Computed values

Compound & System & Functional & Remark & Bader atomic charge q(F) in the core-hole final state, hole charge counted [e] & ΔN_Bader of the adsorbate (core-hole state minus ground state, overestimates charge transfer) \\
\hline
amorphous InGaZnO4 with 6.9 OH per nm² & F atom (in a molecule with no bond to the surface; bonded to Xe; accepting an H bond from O; one of 2 alike) of intact adsorbed XeF2, coverage 0.86 per nm² & r2SCAN on r2SCAN+rVV10 geometries & one small patch, and a learned potential made the glass; the surface is metastable, as it has a lower form; at best metastable, as a reacted form is lower; less sure, as electrons probably drifted into a level that the hole pulls down; a charge-transfer final state, so the main line may lie higher & 0.01 & 0.48 \\